First-principles data

bare Ru(0001) surface, reaction RuCpEt(CO)2 → Ru(C5H5)Et(CO)* + CO* (RuCpEt(CO)2 = dicarbonyl(cyclopentadienyl)(ethyl)ruthenium) at a full inhibitor layer of aniline (bound by aniline → C6H6N* + ½ H2; 1.9 per nm²), 10 Pa gas pressure, 1.57 nm² cell by transition-state theory on rev-vdW-DF2//r2SCAN+rVV10 (remark: not checked against measurements; the inhibitors move aside, over an unknown barrier; with estimated vibrations) → log10 of the forward rate constant from the adsorbed state (s⁻¹) at 250 °C 12.2
the gas-phase reaction [In(NMe2)]2 → 2 In(NMe2) by PBE0-D3(BJ) (remark: not checked against measurements) → enthalpy of dissociation at 298 K 109.1 kJ mol⁻¹, ΔS of reaction at T = 298 K and p = 1 bar 170 J/(mol K)
AlN [P63mc], ordered alloy with Sc substituting for 1 of 6 Al atoms, B4 parent lattice, cell formula Al5ScN6, cell symmetry P31m, total charge 0, tensile axis [0001], uniaxial stress conditions by r2SCAN → transverse strain ε_[2-1-10] under an applied tensile strain of 15% -2.1 %, transverse strain ε_[2-1-10] under an applied tensile strain of 16% -2.2 %, transverse strain ε_[2-1-10] under an applied tensile strain of 17.5% -2.2 %
asymmetric 40.5° grain boundary (5 -14 3)/(-5 -13 6) (Σ23) in bcc Nb by r2SCAN (remark: not checked against measurements; may depend on the cell's size) → grain boundary energy 1.16 J m-2